* cubic CdS (space group F-43m), point defect As_{Cd}: r2SCAN nearest-neighbour distance d_NN of As (neighbour: S), charge +3 2.21 angstrom, As off-site displacement, q = +3 0.00 angstrom